HCdOF [#31], (1 0 0) surface, film thickness 12.1 Å by r2SCAN+rVV10 => calculated lowest direct band-gap energy E_dir 2.662 eV